According to PET-OMat-S (machine-learned potential), rhombohedral Cs<sub>2</sub>O (caesium oxide) [R-3m] (-2% isotropic strain within the (0001) plane) has a strain-induced change in total energy of 2.340 meV atom⁻¹ and a mean in-plane stress σ<sub>∥</sub> (positive = tensile) of -0.488 GPa.
According to PBE, hexagonal PbTaSe<sub>2</sub> [P-6m2] (-2% strain applied along the [11-20] axis) (remark: doubtful) has a strain-induced change in total energy of 3.447 meV atom⁻¹.
At the GFN1-xTB (tight binding) level, alpha-titanium [P6<sub>3</sub>/mmc] (+3.6% shear deformation between [0001] and [1-100]) shows a strain-induced change in total energy of 3.336 meV atom⁻¹ and a shear stress component of 1.652 GPa.
According to LDA, monoclinic Bi<sub>7</sub>As<sub>3</sub> [Cm] (under biaxial strain of -3% in the (010) plane, other dimensions fixed) has a strain-induced change in total energy of 18.37 meV atom⁻¹ and a mean in-plane stress σ<sub>∥</sub> (positive = tensile) of -3.529 GPa.
According to PET-OMat-S+D3(BJ) (machine-learned potential), monoclinic ordered Ga<sub>1.5</sub>Al<sub>0.5</sub>O<sub>3</sub> [Cm] (-1% strain applied along the [010] axis) has a strain-induced change in total energy of 0.953 meV atom⁻¹ and a uniaxial tensile stress (negative in compression) of -2.935 GPa.
At the PBEsol level, monoclinic ordered GaAs<sub>0.8</sub>Sb<sub>0.2</sub> [Cm] (+4.5% strain applied along the [010] axis) shows a strain-induced change in total energy of 14.11 meV atom⁻¹ and a uniaxial tensile stress (negative in compression) of 4.062 GPa.
At the LDA level, rhombohedral ScSb<sub>3</sub>Se<sub>4</sub>Te<sub>2</sub> [R3m] (+0.5% isotropic strain within the (0001) plane) shows a strain-induced change in total energy of 0.393 meV atom⁻¹ and a mean in-plane stress σ<sub>∥</sub> (positive = tensile) of 0.470 GPa.
At the PBE level, rhombohedral BiAlO3 [R3c] (+1.8% shear strain between [0001] and [1-100]) shows a strain-induced change in total energy of 0.620 meV atom⁻¹ and a shear stress component of 1.016 GPa.
According to PET-OMAD-S+D3(BJ) (machine-learned potential), WMoS4 [P-6m2] (-1.2% uniaxial strain along [11-20]) has a strain-induced change in total energy of 1.825 meV atom⁻¹ and a uniaxial tensile stress (negative in compression) of -2.945 GPa.
At the PET-OMat-S (machine-learned potential) level, rhombohedral TaTiC<sub>2</sub> [R-3m] (-1.5% isotropic strain within the (0001) plane) shows a strain-induced change in total energy of 8.404 meV atom⁻¹ and a mean in-plane stress σ<sub>∥</sub> (positive = tensile) of -8.437 GPa.
At the r2SCAN+D3(BJ) level, rock salt sodium bromide [Fm-3m] (-1.5% isotropic strain within the (111) plane) shows a strain-induced change in total energy of 1.528 meV atom⁻¹ and a mean in-plane stress σ<sub>∥</sub> (positive = tensile) of -0.656 GPa.
At the PBEsol level, tetragonal ordered Hf<sub>0.5</sub>Zr<sub>0.5</sub>O<sub>2</sub> [P-4m2] (+0.8% strain applied along the [001] axis) shows a strain-induced change in total energy of 0.544 meV atom⁻¹ and a uniaxial tensile stress (negative in compression) of 2.381 GPa.
According to rSCAN, tetragonal LiInO [P4/mmm] (+3% isotropic strain within the (110) plane) (remark: doubtful) has a strain-induced change in total energy of 9.594 meV atom⁻¹.
According to LDA, hexagonal MoSSe [P-6m2] (+0.5% strain applied along the [0001] axis) has a strain-induced change in total energy of 0.044 meV atom⁻¹ and a uniaxial tensile stress (negative in compression) of 0.250 GPa.
At the r2SCAN level, monoclinic Ga<sub>6</sub>AsSb<sub>5</sub> [Cm] (+0.75% shear deformation between [001] and [010]) shows a strain-induced change in total energy of 0.129 meV atom⁻¹ and a shear stress component of 0.196 GPa.
At the PET-OMat-S (machine-learned potential) level, monoclinic YNbO<sub>4</sub> (yttrium niobate) [P2<sub>1</sub>] (under biaxial strain of -3% in the (001) plane, other dimensions fixed) shows a strain-induced change in total energy of 28.48 meV atom⁻¹ and a mean in-plane stress σ<sub>∥</sub> (positive = tensile) of -12.90 GPa.
According to PBE, a free-standing 2D crystal of ordered Sn<sub>0.5</sub>Ge<sub>0.5</sub>Sb<sub>2</sub>Te<sub>4</sub> (uniaxial strain of -0.8% in the sheet plane, transverse to the shortest primitive vector) has a strain-induced change in total energy of 0.362 meV atom⁻¹ and a uniaxial stress as force per unit width (positive for tension) of -0.604 N/m.
At the LDA level, orthorhombic Sn<sub>3</sub>SSe<sub>2</sub> [Cmmm] (+1.2% shear deformation between [100] and [001]) shows a strain-induced change in total energy of 0.236 meV atom⁻¹ and a shear stress component of 0.253 GPa.
According to PET-OMAD-S (machine-learned potential), TaSiC2 [P3m1] (-0.5% biaxial strain in the (0001) plane) has a strain-induced change in total energy of 0.714 meV atom⁻¹ and a mean in-plane stress σ<sub>∥</sub> (positive = tensile) of -1.885 GPa.
According to PET-MAD-S 1.6 (machine-learned potential), rutile (titanium dioxide) (-0.5% isotropic strain within the (001) plane) has a strain-induced change in total energy of 0.589 meV atom⁻¹ and a mean in-plane stress σ<sub>∥</sub> (positive = tensile) of -1.828 GPa.
According to SevenNet-l3i5 (machine-learned potential), zinc-blende CdS [F-43m] (+1.5% biaxial strain in the (111) plane) has a strain-induced change in total energy of 3.107 meV atom⁻¹ and a mean in-plane stress σ<sub>∥</sub> (positive = tensile) of 1.262 GPa.
According to r2SCAN, Pb3Se2Te [P-3m1] (+1.5% biaxial strain in the (0001) plane, other dimensions held) has a strain-induced change in total energy of 4.539 meV atom⁻¹ and a mean in-plane stress σ<sub>∥</sub> (positive = tensile) of 1.567 GPa.
According to PBEsol, 27R-silicon carbide [R3m] (+3% strain applied along the [0001] axis) has a strain-induced change in total energy of 14.88 meV atom⁻¹ and a uniaxial tensile stress (negative in compression) of 15.12 GPa.
At the PBEsol level, monoclinic AlGa<sub>3</sub>In<sub>2</sub>As<sub>6</sub> [Cm] (+1% strain applied along the [100] axis) shows a strain-induced change in total energy of 0.780 meV atom⁻¹ and a uniaxial tensile stress (negative in compression) of 1.071 GPa.
According to PBE, hexagonal NbCo<sub>3</sub>Li<sub>2</sub>O<sub>8</sub> [P6<sub>3</sub>mc] (+2.4% strain applied along the [11-20] axis) has a strain-induced change in total energy of 3.322 meV atom⁻¹ and a uniaxial tensile stress (negative in compression) of 4.852 GPa.
At the PET-OMat-S (machine-learned potential) level, monoclinic NaCrO<sub>2</sub> (sodium chromite) [C2/m] (-3% isotropic strain within the (001) plane) (remark: doubtful) shows a strain-induced change in total energy of 19.94 meV atom⁻¹ and a mean in-plane stress σ<sub>∥</sub> (positive = tensile) of -10.37 GPa.
According to PBE+D3(BJ), orthorhombic SbSI (antimony sulfoiodide) [Pnma] (+0.75% strain applied along the [001] axis) has a strain-induced change in total energy of 0.106 meV atom⁻¹ and a uniaxial tensile stress (negative in compression) of 0.181 GPa.
According to SevenNet-l3i5 (machine-learned potential), monoclinic ordered Hf<sub>0.375</sub>Zr<sub>0.375</sub>Ti<sub>0.25</sub>O<sub>2</sub> [C2] (+0.5% isotropic strain within the (010) plane) has a strain-induced change in total energy of 0.508 meV atom⁻¹ and a mean in-plane stress σ<sub>∥</sub> (positive = tensile) of 1.383 GPa.
At the r2SCAN+rVV10 level, tetragonal PbSnO<sub>2</sub> [P4mm] (-1.5% isotropic strain within the (001) plane) shows a strain-induced change in total energy of 4.523 meV atom⁻¹ and a mean in-plane stress σ<sub>∥</sub> (positive = tensile) of -2.544 GPa.
According to PBE, orthorhombic HgCdPCl [Pmm2] (under biaxial strain of +2.4% in the (010) plane, other dimensions fixed) has a strain-induced change in total energy of 4.837 meV atom⁻¹ and a mean in-plane stress σ<sub>∥</sub> (positive = tensile) of 1.177 GPa.
According to PBE+D3(BJ), wurtzite AlSb [P63mc] (+1.5% biaxial strain in the (0001) plane, other dimensions held) has a strain-induced change in total energy of 5.275 meV atom⁻¹ and a mean in-plane stress σ<sub>∥</sub> (positive = tensile) of 1.863 GPa.
According to PBE, orthorhombic ZnTiO<sub>3</sub> (zinc metatitanate) [Pna2<sub>1</sub>] (+3% isotropic strain within the (001) plane) has a strain-induced change in total energy of 13.04 meV atom⁻¹ and a mean in-plane stress σ<sub>∥</sub> (positive = tensile) of 6.949 GPa.